compound & symmetry & case & theory & remark & result \\
\hline
TiS & P63/mmc & Au substituting for Ti, 1 in 18 & mBEEF & - & density of states within about 0.4 eV of the Fermi level 0.657 states/eV per atom \\
titanium selenide Ti$_{3}$Se$_{4}$ & C2/m & (110) surface, 16.6 Å thick layer & r2SCAN & - & mean distance to the nearest neighbour 2.510 Å; distance between the film's outermost nuclei 16.42 Å; shortest distance between two atoms 2.395 Å \\
Nb-Pt-Ga compound Nb$_{2}$PtGa$_{3}$ & P6$_{3}$/mmc & - & BEEF-vdW & doubtful: it includes the strain energy of another functional's geometry & formation energy -0.44 eV per atom \\
scandium iron indium germanide Sc$_{3}$FeIn$_{3}$Ge$_{2}$ & P$\bar{6}$2m & - & PBEsol & - & volume 18.9 Å³ per atom \\
Ca1 Cd1 H1 P1 & P6$_{3}$mc & - & r2SCAN & - & volume 19.0 Å³ per atom \\
hafnium zirconium molybdenum carbide Hf$_{2}$Zr$_{2}$MoC$_{5}$ & R3m & neutral point defect Hf$_\text{Zr}$ (site 1 of 2), 30 atoms per supercell, pure elements as reference & PET-OMAD-S (machine-learned potential) & doubtful: the cells may differ in a second way, such as a distortion that only some of them made, so their differences needn't come from the stated change & formation energy -0.12 eV \\
La-Cu-Ga compound La$_{2}$Cu$_{2}$Ga & Immm & - & HSE06 & - & density of states within about 0.2 eV of the Fermi level 0.756 states/eV per atom \\
scandium zirconium sulfide Sc$_{6}$ZrS$_{8}$ & Fm$\bar{3}$m & - & r2SCAN & - & density of states within about 0.4 eV of the Fermi level 0.487 states/eV per atom \\
niobium cobalt telluride NbCoTe$_{2}$ & P3m1 & - & PBEsol & - & calculated widest gap near the Fermi level 0.522 eV; calculated gap between filled and empty levels 0.522 eV \\
Al1 As1 Ga2 In1 P3 & Cm & - & r2SCAN & - & calculated band gap 1.55 eV \\
Bi1 C4 Y8(110) & C2/m & 10.4 Å thick layer & r2SCAN & - & mean distance to the nearest neighbour 2.412 Å; distance between the film's outermost nuclei 9.668 Å; shortest distance between two atoms 2.200 Å \\
titanium cobalt platinum silicide Ti$_{4}$CoPt$_{3}$Si$_{4}$ & Pm & neutral point defect Ti$_\text{Pt}$ (site 3 of 3), periodic cell with 24 atoms & AM05 & - & density of states within about 0.4 eV of the Fermi level 0.648 states/eV per atom \\
TiVO3 & R-3 & Zr substituting for Ti, 1 in 8 & vdW-DF-cx & - & net spin moment of the cell 0.000 μB; largest spin moment on one atom 2.018 μB \\
V2MnSi6 & C222 & - & BEEF-vdW & - & magnetic moment 0.09 μB per atom \\
Ga2Mg5Bi & I4/mmm & - & PET-MAD-S 1.6 (machine-learned potential) & - & transverse speed of sound in a polycrystal 2.295 km/s; elastic Debye temperature 274.3 K \\
Np1 O1 Se1 & P4/nmm & neutral point defect V$_\text{Se}$, 24 atoms per supercell, pure elements as reference & r2SCAN & - & formation energy 0.32 eV \\
magnesium cadmium chloride MgCd$_{2}$Cl$_{6}$ & C2/m & - & SevenNet-l3i5+D3(BJ) (machine-learned potential) & - & formation energy -1.46 eV per atom \\
NaHgF3 & R3c & - & PET-MAD-S 1.6 (machine-learned potential) & - & bulk modulus 42 GPa \\
rubidium nickel chloride Rb$_{2}$NiCl$_{5}$ & I4mm & - & PBEsol & - & elastic constant C44 8.43 GPa; highest zone-centre vibration of the computed cell 363.3 cm⁻¹; largest spin moment on one atom 0.645 μB; Poisson's ratio (Hill average) 0.290; longitudinal speed of sound in a polycrystal 2.788 km/s; transverse speed of sound in a polycrystal 1.515 km/s \\
tantalum selenide TaSe$_{2}$ & - & point defect Te$_\text{Se}$ in a sheet, 1/24 substitution & r2SCAN & - & work function 5.50 eV \\
IrCoCuAl & - & (110) film, about 8 Å thick, with Ru for the outermost Al & HSE06 & - & density of states within about 0.2 eV of the Fermi level 0.307 states/eV per atom; spin polarisation near the Fermi level -34.46 %; largest spin moment on one atom 2.284 μB \\
stannite Ag$_{2}$ZnSnS$_{4}$ & - & - & r2SCAN0 & - & calculated band gap 2.38 eV \\
Y-Co-Ga compound Y$_{4}$Co$_{4}$Ga & C2/m & (010) surface, 6.0 Å thick layer & HISS & - & magnetic moment 0.50 μB per atom \\
magnesium cadmium mercury sulfide Mg$_{2}$Cd$_{2}$HgS$_{5}$ & Cm & (010) surface, 8.2 Å thick layer & PBEsol+D3(BJ) & - & ionization energy 6.13 eV \\